DFT results

When O vacancy with added F near the amorphous SiO₂/amorphous InGaZnO₄ interface (2.2 Å into the amorphous InGaZnO4 from interface 2) is calculated with HSE06 (remark: one site in one model; the defect moves or rebonds away from this site; an unsure charge correction; a lower structure may be missing; not checked against measurements), the E_B, positive when bound, relative to interstitial F 5.1 Å deep in amorphous InGaZnO₄, E_F = E_VBM of amorphous InGaZnO₄ is -1.60 eV, the binding energy (positive if bound) relative to interstitial F 5.1 Å into the amorphous InGaZnO₄, Fermi level at mid-gap of amorphous InGaZnO₄ is 1.03 eV and the binding energy versus interstitial F 5.1 Å into amorphous InGaZnO₄, positive if bound, n-type limit with E_F at the a-InGaZnO₄ CBM is 1.43 eV.